HgMoO<sub>4</sub> [C2/c]; r2SCAN+U; shear modulus G 34 GPa; elastic modulus (E) 89 GPa
CrNiSi [Pnma]; r2SCAN; shear modulus G 85 GPa; elastic modulus (E) 216 GPa
Li<sub>4</sub>Ni<sub>3</sub>O<sub>3</sub>F<sub>4</sub> [I4/mmm]; r2SCAN+U; shear modulus G 77 GPa; elastic modulus (E) 191 GPa
W<sub>2</sub>CoB<sub>2</sub> [Immm]; r2SCAN; shear modulus G 228 GPa; elastic modulus (E) 564 GPa
alabandite (MnS); r2SCAN; shear modulus G 48 GPa; elastic modulus (E) 120 GPa
ScInO3 [R-3]; r2SCAN; shear modulus G 77 GPa; elastic modulus (E) 204 GPa
Zn<sub>3</sub>MnFe<sub>8</sub>O<sub>16</sub> [P-4m2]; r2SCAN+U; shear modulus G 72 GPa; elastic modulus (E) 192 GPa
Sn4TeS3 [Pm]; r2SCAN+rVV10; shear modulus G 20 GPa; elastic modulus (E) 50 GPa
SrICl [Pnma]; r2SCAN+rVV10; shear modulus G 7 GPa; elastic modulus (E) 19 GPa
Ti<sub>2</sub>MoPb [P4/mmm]; r2SCAN; shear modulus G 57 GPa; elastic modulus (E) 149 GPa
Sr<sub>3</sub>MnTiO<sub>7</sub> [Cmcm]; r2SCAN; shear modulus G 95 GPa; elastic modulus (E) 237 GPa
SrLa<sub>4</sub>H<sub>10</sub> [R-3m]; r2SCAN; shear modulus G 34 GPa; elastic modulus (E) 85 GPa
MgNi<sub>4</sub>O<sub>8</sub> [R-3m]; r2SCAN+U; shear modulus G 76 GPa; elastic modulus (E) 191 GPa
CaCo<sub>12</sub>B<sub>6</sub> [R-3m], spin-paired calculation; r2SCAN; shear modulus G 123 GPa; elastic modulus (E) 313 GPa
ordered InAs<sub>0.25</sub>P<sub>0.75</sub> [I-42m]; r2SCAN; shear modulus G 33 GPa; elastic modulus (E) 85 GPa
Cs<sub>2</sub>Ba<sub>2</sub>O<sub>3</sub> [P2<sub>1</sub>/c]; r2SCAN+rVV10; shear modulus G 8 GPa; elastic modulus (E) 22 GPa
MgTe [F-43m]; r2SCAN+rVV10; shear modulus G 13.1 GPa; elastic modulus (E) 35.3 GPa
BN [F-43m]; r2SCAN; shear modulus G 403 GPa; elastic modulus (E) 901 GPa; vs experimental value: shear modulus = 409 GPa (cubic, isotropic average), Young's modulus = 860 GPa (cubic)
MnSn<sub>2</sub> [I4/mcm]; r2SCAN; shear modulus G 42 GPa; elastic modulus (E) 101 GPa
Ba<sub>3</sub>MoO<sub>6</sub> [P2<sub>1</sub>/c]; r2SCAN; shear modulus G 31 GPa; elastic modulus (E) 84 GPa
VCr<sub>2</sub>C<sub>2</sub> [Cmcm]; PBEsol; shear modulus G 119 GPa; elastic modulus (E) 318 GPa
Ba<sub>3</sub>AlS<sub>4</sub>Cl [Pnma]; r2SCAN; shear modulus G 22 GPa; elastic modulus (E) 55 GPa
ordered In<sub>0.75</sub>Al<sub>0.25</sub>N [Cm]; r2SCAN; shear modulus G 68 GPa; elastic modulus (E) 177 GPa
Rb2LiAsO4 [Cmc21]; r2SCAN; shear modulus G 14 GPa; elastic modulus (E) 37 GPa